Computed values

hexagonal SrCaNi4Sn2 (P-6m2, hexagonal) | r2SCAN | zz component of the Sr electric-field-gradient tensor in its principal axis system: -8.64 ×10²¹ V/m² | EFG asymmetry parameter η at the Sr site: 0.00 | size of the Sr NMR quadrupolar coupling CQ: 63.7 MHz | highest ν_NQR(Sr): 10.6 MHz | zz component of the Ca electric-field-gradient tensor in its principal axis system: -3.56 ×10²¹ V/m² | EFG asymmetry parameter η at the Ca site: 0.00
Ta2VW5 (I4/mmm) | r2SCAN | zz component of the Ta electric-field-gradient tensor in its principal axis system: -2.72 ×10²¹ V/m² | EFG asymmetry parameter η at the Ta site: 0.13 | size of the Ta NMR quadrupolar coupling CQ: 208 MHz | highest ν_NQR(Ta): 44.6 MHz | zz component of the V electric-field-gradient tensor in its principal axis system: 0.58 ×10²¹ V/m² | EFG asymmetry parameter η at the V site: 0.00
monoclinic Sc4Mg3Bi (C2/m, monoclinic) | r2SCAN | zz component of the Bi electric-field-gradient tensor in its principal axis system: -14.9 ×10²¹ V/m² | EFG asymmetry parameter η at the Bi site: 0.03 | size of the Bi NMR quadrupolar coupling CQ: 152 MHz | highest ν_NQR(Bi): 25.3 MHz
monoclinic ZnSn2Se4 (C2, monoclinic) | r2SCAN+rVV10 | zz component of the Zn electric-field-gradient tensor in its principal axis system: -2.83 ×10²¹ V/m² | EFG asymmetry parameter η at the Zn site: 0.68 | size of the Zn NMR quadrupolar coupling CQ: 8.34 MHz | highest ν_NQR(Zn): 2.33 MHz
tetragonal ZrPt9Al2 (P4/mmm, tetragonal) | r2SCAN | zz component of the Zr electric-field-gradient tensor in its principal axis system: 0.20 ×10²¹ V/m² | EFG asymmetry parameter η at the Zr site: 0.00 | size of the Zr NMR quadrupolar coupling CQ: 0.852 MHz | highest ν_NQR(Zr): 0.256 MHz | zz component of the Al electric-field-gradient tensor in its principal axis system: -0.04 ×10²¹ V/m² | EFG asymmetry parameter η at the Al site: 0.00
monoclinic C2H7BF4N4O (P2_1/c, monoclinic) | r2SCAN+rVV10 | zz component of the B electric-field-gradient tensor in its principal axis system: 0.37 ×10²¹ V/m² | EFG asymmetry parameter η at the B site: 0.52 | size of the B NMR quadrupolar coupling CQ: 0.367 MHz | highest ν_NQR(B): 0.191 MHz | zz component of the O electric-field-gradient tensor in its principal axis system: -12.6 ×10²¹ V/m² | EFG asymmetry parameter η at the O site: 0.77
orthorhombic Ba4SbAsO (Cmcm, orthorhombic) | r2SCAN+rVV10 | zz component of the Sb electric-field-gradient tensor in its principal axis system: -6.08 ×10²¹ V/m² | EFG asymmetry parameter η at the Sb site: 0.66 | size of the Sb NMR quadrupolar coupling CQ: 79.8 MHz | highest ν_NQR(Sb): 22.3 MHz | zz component of the As electric-field-gradient tensor in its principal axis system: -4.97 ×10²¹ V/m² | EFG asymmetry parameter η at the As site: 0.70
monoclinic CuTe2Cl (P2_1/c, monoclinic) | r2SCAN+rVV10 | zz component of the Cu electric-field-gradient tensor in its principal axis system: 2.97 ×10²¹ V/m² | EFG asymmetry parameter η at the Cu site: 0.21 | size of the Cu NMR quadrupolar coupling CQ: 15.8 MHz | highest ν_NQR(Cu): 7.97 MHz | zz component of the Cl electric-field-gradient tensor in its principal axis system: 6.09 ×10²¹ V/m² | EFG asymmetry parameter η at the Cl site: 0.93
monoclinic CaCeCuS4 (P2_1/m, monoclinic) | r2SCAN | zz component of the Ca electric-field-gradient tensor in its principal axis system: 0.83 ×10²¹ V/m² | EFG asymmetry parameter η at the Ca site: 0.57 | size of the Ca NMR quadrupolar coupling CQ: 0.819 MHz | highest ν_NQR(Ca): 0.170 MHz | zz component of the Cu electric-field-gradient tensor in its principal axis system: -4.25 ×10²¹ V/m² | EFG asymmetry parameter η at the Cu site: 0.88
Ca3Zn4Al2 (C2/m) | r2SCAN | zz component of the Al electric-field-gradient tensor in its principal axis system: 2.55 ×10²¹ V/m² | EFG asymmetry parameter η at the Al site: 0.66 | size of the Al NMR quadrupolar coupling CQ: 9.04 MHz | highest ν_NQR(Al): 2.53 MHz
monoclinic BiSc4TeSe2 (P2/m, monoclinic) | r2SCAN | zz component of the Bi electric-field-gradient tensor in its principal axis system: -3.69 ×10²¹ V/m² | EFG asymmetry parameter η at the Bi site: 0.77 | size of the Bi NMR quadrupolar coupling CQ: 37.7 MHz | highest ν_NQR(Bi): 5.97 MHz | zz component of the Te electric-field-gradient tensor in its principal axis system: 5.06 ×10²¹ V/m² | EFG asymmetry parameter η at the Te site: 0.10
tetragonal FrMg4Sb3 (P4/mmm, tetragonal) | r2SCAN+rVV10 | zz component of the Fr electric-field-gradient tensor in its principal axis system: -2.94 ×10²¹ V/m² | EFG asymmetry parameter η at the Fr site: 0.00 | zz component of the Mg electric-field-gradient tensor in its principal axis system: -1.67 ×10²¹ V/m² | EFG asymmetry parameter η at the Mg site: 0.32 | size of the Mg NMR quadrupolar coupling CQ: 8.02 MHz | highest ν_NQR(Mg): 2.36 MHz
monoclinic Ca6As2PI3 (C2/m, monoclinic) | r2SCAN+rVV10 | zz component of the As electric-field-gradient tensor in its principal axis system: 3.08 ×10²¹ V/m² | EFG asymmetry parameter η at the As site: 0.00 | size of the As NMR quadrupolar coupling CQ: 23.1 MHz | highest ν_NQR(As): 11.6 MHz | zz component of the P electric-field-gradient tensor in its principal axis system: 1.33 ×10²¹ V/m² | EFG asymmetry parameter η at the P site: 0.01
orthorhombic Cs5U2S4ICl8 (Immm, orthorhombic) | r2SCAN+rVV10 | zz component of the S electric-field-gradient tensor in its principal axis system: 23.3 ×10²¹ V/m² | EFG asymmetry parameter η at the S site: 0.05 | size of the S NMR quadrupolar coupling CQ: 39.0 MHz | highest ν_NQR(S): 19.5 MHz | zz component of the I electric-field-gradient tensor in its principal axis system: -0.68 ×10²¹ V/m² | EFG asymmetry parameter η at the I site: 0.43
rhombohedral Y3Rh7Pd2 (R-3m, rhombohedral) | r2SCAN | zz component of the Pd electric-field-gradient tensor in its principal axis system: -3.98 ×10²¹ V/m² | EFG asymmetry parameter η at the Pd site: 0.00 | size of the Pd NMR quadrupolar coupling CQ: 63.5 MHz | highest ν_NQR(Pd): 19.0 MHz
tetragonal Sr4SnBi (P4/mmm, tetragonal) | r2SCAN | zz component of the Sr electric-field-gradient tensor in its principal axis system: -1.92 ×10²¹ V/m² | EFG asymmetry parameter η at the Sr site: 0.71 | size of the Sr NMR quadrupolar coupling CQ: 14.2 MHz | highest ν_NQR(Sr): 2.26 MHz | zz component of the Sn electric-field-gradient tensor in its principal axis system: 1.08 ×10²¹ V/m² | EFG asymmetry parameter η at the Sn site: 0.00
tetragonal Zr5BiP2 (I4/mcm, tetragonal) | r2SCAN | zz component of the Bi electric-field-gradient tensor in its principal axis system: 13.4 ×10²¹ V/m² | EFG asymmetry parameter η at the Bi site: 0.00 | size of the Bi NMR quadrupolar coupling CQ: 137 MHz | highest ν_NQR(Bi): 22.8 MHz | zz component of the P electric-field-gradient tensor in its principal axis system: 1.73 ×10²¹ V/m² | EFG asymmetry parameter η at the P site: 0.11
cubic FeCo10B3 (Fm-3m, cubic) | r2SCAN | zz component of the Fe electric-field-gradient tensor in its principal axis system: 0.00 ×10²¹ V/m² | zz component of the B electric-field-gradient tensor in its principal axis system: 0.18 ×10²¹ V/m² | EFG asymmetry parameter η at the B site: 0.00 | size of the B NMR quadrupolar coupling CQ: 0.172 MHz | highest ν_NQR(B): 0.086 MHz
tetragonal ScTiCu4Ga2 (P4/mmm, tetragonal) | r2SCAN | zz component of the Sc electric-field-gradient tensor in its principal axis system: -0.01 ×10²¹ V/m² | zz component of the Ti electric-field-gradient tensor in its principal axis system: -0.06 ×10²¹ V/m² | EFG asymmetry parameter η at the Ti site: 0.00 | size of the Ti NMR quadrupolar coupling CQ: 0.337 MHz | highest ν_NQR(Ti): 0.072 MHz | zz component of the Cu electric-field-gradient tensor in its principal axis system: 0.29 ×10²¹ V/m²
monoclinic V2Pd8Pt (C2/m, monoclinic) | r2SCAN | zz component of the V electric-field-gradient tensor in its principal axis system: 1.06 ×10²¹ V/m² | EFG asymmetry parameter η at the V site: 0.83 | size of the V NMR quadrupolar coupling CQ: 1.33 MHz | highest ν_NQR(V): 0.264 MHz
orthorhombic Sc5Pd2 (Cccm, orthorhombic) | r2SCAN | zz component of the Pd electric-field-gradient tensor in its principal axis system: 11.2 ×10²¹ V/m² | EFG asymmetry parameter η at the Pd site: 0.67 | size of the Pd NMR quadrupolar coupling CQ: 178 MHz | highest ν_NQR(Pd): 49.9 MHz
orthorhombic CrMnAs2 (Pmma, orthorhombic) | r2SCAN | zz component of the Cr electric-field-gradient tensor in its principal axis system: -1.91 ×10²¹ V/m² | EFG asymmetry parameter η at the Cr site: 0.11 | size of the Cr NMR quadrupolar coupling CQ: 6.91 MHz | highest ν_NQR(Cr): 3.46 MHz | zz component of the Mn electric-field-gradient tensor in its principal axis system: -1.85 ×10²¹ V/m² | EFG asymmetry parameter η at the Mn site: 0.06
NiFe2Br8 (C2/m) | r2SCAN+U+rVV10 | zz component of the Ni electric-field-gradient tensor in its principal axis system: 1.44 ×10²¹ V/m² | EFG asymmetry parameter η at the Ni site: 0.11 | size of the Ni NMR quadrupolar coupling CQ: 5.64 MHz | highest ν_NQR(Ni): 2.82 MHz | zz component of the Fe electric-field-gradient tensor in its principal axis system: -4.06 ×10²¹ V/m² | EFG asymmetry parameter η at the Fe site: 0.73
SrLaPt8B2 (P6/mmm) | r2SCAN | zz component of the Sr electric-field-gradient tensor in its principal axis system: 7.56 ×10²¹ V/m² | EFG asymmetry parameter η at the Sr site: 0.00 | size of the Sr NMR quadrupolar coupling CQ: 55.7 MHz | highest ν_NQR(Sr): 9.29 MHz | zz component of the La electric-field-gradient tensor in its principal axis system: 17.2 ×10²¹ V/m² | EFG asymmetry parameter η at the La site: 0.00